Compound, Space group, System, Theory, Remark, Result
an extra Nb atom in hydrogenated amorphous silicon carbonitride (SiCN:H) with 39% H, -, "charge +2, mean over cells' lowest sites", r2SCAN, this method missed its lab check; the glass is a bond-switching model, distance from Nb to its nearest atom 1.81 Å
"hydroxylated α-cristobalite SiO2(101) (single silanols, 4.9 OH/nm²)", -, "band of the O-H stretch of weakly hydrogen-bonded OH bonded to Si (the lower in wavenumber of 2 such; one mode per cell) at the reacting site before the step Ge-O-H* + HfCl4 → Ge-O-HfCl3* + HCl (earlier: GeCl4 binds at O-H and loses Cl as HCl, then H2O replaces the grafted group's Cl with OH, releasing HCl (three times)), 1.6 nm² cell", rev-vdW-DF2, not checked against measurements, "infrared intensity (per cell, field normal to the surface) 17 km/mol"
nonpolar orthorhombic Pbcn polymorph of HfO2 at an In cation fraction of 6.25% and a compensating O-vacancy site fraction of 1.56%, -, "clamped to the polar phase's (001) plane at -2% biaxial strain, in its own lowest orientation, one quasi-random Hf30In2O63 cell", r2SCAN, not checked against measurements, energy relative to the polar Pca21 film 0.5 meV per formula unit
Ga3AlP4, P-43m, "C on Ga's site, an ordered alloy, with the pure elements as reservoirs", rev-vdW-DF2 with HSE06 band edges, not checked against measurements, formation energy with Fermi level in mid gap 4.11 eV; most stable charge with Fermi level in mid gap 1 e
the gas-phase abstraction Rh(EtCp)(chd) + H → Rh(cyclo[CH2CHCHCHCHCH])(EtCp) + H2, -, "chd: 1,3-cyclohexadiene", PBE0-D3(BJ)//ωB97X-D3(BJ), the same calculation in ωB97M-V missed its lab check on transition metals' reaction enthalpies, reaction enthalpy at 298 K -81.0 kJ/mol
ordered AlSb0.125As0.875, "F-43m, cubic", "Ta interstitial defect (Ta_i), an ordered alloy", HSE06, a lower state may be missing; this method missed its lab check, highest stable charge 2 e; lowest stable charge 0.00 e
germanium, -, "substitutional Ca dopant (Ca_Ge), charge -2, Ca relaxed off the site, like an interstitial beside a vacancy", PBEsol (partly with r2SCAN force constants) + T-matrix, "not checked against measurements; from a small supercell, whose images affect the defect strongly; the host's gap nearly or wholly closes in this functional; rough, as an atom is too loosely held to be harmonic; sensitive to a small gap between the defect's levels", "lowest resonant phonon-scattering frequency (sharp or broad, from the scattering phase shifts) 1.1 THz"
abstraction reaction InCl3 + GeH3 → InCl2 + GeH3Cl in the gas phase, -, -, ωB97M-V//ωB97X-D3(BJ), -, reaction enthalpy at 298 K -47.7 kJ/mol; Gibbs energy of reaction at 100 °C and 1 bar -51.5 kJ/mol; Gibbs energy of reaction at 200 °C and 1 bar -52.7 kJ/mol; Gibbs energy of reaction at 300 °C and 1 bar -54.0 kJ/mol; Gibbs energy of reaction at 400 °C and 1 bar -55.2 kJ/mol
Hf0.25Zr0.75O2:Ga (12.5 cat%) in the monoclinic P21/c phase with compensating V_O on 3.12% of sites, -, "stress-free, one quasi-random Zr21Hf7Ga4O62 cell", LDA, -, mean static permittivity (at fixed strain) 18.2; lowest principal static permittivity (at fixed strain) 15.9; middle principal static permittivity (at fixed strain) 18.5; highest principal static permittivity (at fixed strain) 20.3
amorphous ternary oxide containing indium and zinc in a mole ratio of 5 to 1, -, "O atom (bonded to 3 In; 3.51 Å from the defect) at an O vacancy holding one H (charge -1; as H on metal; the missing O was bonded to 3 In; nearest metals In at 1.9 Å, In at 2.0 Å, In at 3.4 Å, In at 3.5 Å and Zn at 3.5 Å)", HSE06 on r2SCAN geometries, "such values missed their lab check; a learned potential made the glass; it may ionize in a larger cell; metals trap two of the electrons, and in HSE06 such forms are almost never as stable as charge +1", quadrupole coupling C_Q of ¹⁷O 3.22 MHz
amorphous Si28B24N54C8H10 cell representing SiBCN with 8 at.% H, -, "reaction B-N + CH3OH → B-OCH3 + H-N of one molecule with one B-N bond, at one 1.46 Å bond picked for a low transition state, with the attacked B bonded to 2 N and 1 C, and the leaving N to 1 B and 2 Si at angles of 109° and 114° to the bond, with the molecule beside it, before it reacts", r2SCAN+rVV10, the glass is a bond-switching model, Bader charge of the attacked B 2.15 e; Bader charge of the leaving N -2.31 e; Bader charge of the molecule's O -1.24 e; Bader charge of the transferred H 0.65 e
gaseous CrO2H(NMe2), -, name: (dimethylamido)hydridodioxochromium, G0W0@ωB97X-D3(BJ)//ωB97X-D3(BJ), not checked against measurements, "binding energy of occupied level 13 (counted from the highest, with levels of like energy grouped) 16.6 eV; binding energy of occupied level 14 (counted from the highest, with levels of like energy grouped) 17.0 eV; binding energy of occupied level 15 (counted from the highest, with levels of like energy grouped) 21.2 eV; binding energy of occupied level 16 (counted from the highest, with levels of like energy grouped) 24.0 eV; binding energy of occupied level 17 (counted from the highest, with levels of like energy grouped) 27.8 eV; binding energy of occupied level 18 (counted from the highest, with levels of like energy grouped) 28.2 eV"